DFT results

When N on Si's site in zinc-blende SiGe (space group F-43m) (an ordered alloy, net spin 1 μB at charge 0 and 0 μB at charge -1, in a metastable form at charge -1) is calculated with hybrid DFT (HSE06) (remark: the same atoms are lower as another defect; such barriers missed their lab check, and real ones can be far lower), the electron capture barrier Eb (classical, CCD, initial charge state q = 0) is 0.26 eV and the Eb (Marcus), electron capture, q = 0 is 0.24 eV.
When a platinum interstitial in wurtzite GaN (space group P63mc) (total magnetic moment 1 μB for q = +1 and 0 μB for q = 0) is calculated with DFT (r2SCAN) (remark: such barriers missed their lab check, and real ones can be far lower), the electron capture barrier Eb (classical, CCD, initial charge state q = +1) is 0.66 eV, the Eb (Marcus), electron capture, q = +1 is 0.63 eV and the ΔEb for h⁺ capture (Marcus), initial charge state 0 is 0.02 eV.
When a molybdenum interstitial in monoclinic HfO2 (space group P21/c) (total magnetic moment 1 μB for q = +5 and 2 μB for q = +4) is calculated with DD-r2SCAN (remark: the spin is unsure; an unsure charge correction; the host also self-traps holes; such barriers missed their lab check, and real ones can be far lower), the Eb,p (classical, CC diagram, q = +4 before capture) is 0.11 eV and the ΔEb for h⁺ capture (Marcus), initial charge state +4 is 0.09 eV.
We ran hybrid DFT (HSE06) on silver at the silicon position in 4H-CSi (Si(h) site, total magnetization 2 μ_B (q = +1) and 3 μ_B (q = 0)) (remark: such barriers missed their lab check, and real ones can be far lower) and found that its Eb,p (classical, CC diagram, q = 0 before capture) is 0.01 eV and its ΔEb for h⁺ capture (Marcus), initial charge state 0 is 0.01 eV.